non-crystalline Si₂₄Se₇₆
functional: r²SCAN+rVV10
remark: a learned potential made the glass
mass per unit volume: 3.50 g/cc

a-Fe₅₈Nb₁₆Si₁₆B₁₀
functional: r2SCAN
remark: a learned potential made the glass
mass per unit volume: 7.17 g/cc

non-crystalline 54.5Nb₂O₅-10.7Ta₂O₅-13.2ZnO-21.5TeO₂ (mol%)
functional: r²SCAN+rVV10
remark: a learned potential made the glass
density (d): 4.968 g/cc
Young's modulus of elasticity: 72.505 GPa
average cation coordination number: 5.368
bond length (mean): 1.964 Å
ΔE_form: -2.603 eV per atom

non-crystalline Si₀.₇₉Ba₀.₂₁O₀.₅₃₅N₀.₈₃₇
functional: r²SCAN+rVV10
remark: a learned potential made the glass
density (d): 3.554 g/cc
Young's modulus of elasticity: 113.618 GPa
average cation coordination number: 4.671
bond length (mean): 2.090 Å
ΔE_form: -1.854 eV per atom

non-crystalline 76HfO₂-24SiO₂ (mol%)
functional: r²SCAN+rVV10
remark: a learned potential made the glass
mass per unit volume: 7.67 g/cc

amorphous Ni54N27Zr19
functional: r2SCAN
remark: a learned potential made the glass; the alloy has partly unmixed
mass per unit volume: 7.42 g/cc

non-crystalline 75.8TiO₂-24.2Ta₂O₅ (mol%)
functional: r²SCAN+rVV10
remark: a learned potential made the glass
density (d): 5.712 g/cc
Young's modulus of elasticity: 106.527 GPa
average cation coordination number: 5.688
bond length (mean): 1.952 Å
ΔE_form: -3.173 eV per atom

non-crystalline 41.8Al₂O₃-45.4TiO₂-12.8HfO₂ (mol%)
functional: r²SCAN+rVV10
remark: a learned potential made the glass
density (d): 4.053 g/cc
Young's modulus of elasticity: 143.145 GPa
average cation coordination number: 5.089
bond length (mean): 1.890 Å
ΔE_form: -3.284 eV per atom